DFT results

Compound  Space group  Method  Volume [Å3/atom]
BiP  C2/m  r2SCAN+rVV10  28.1
Ba2Pd4ZnGa3  P-4m2  r²SCAN  21.2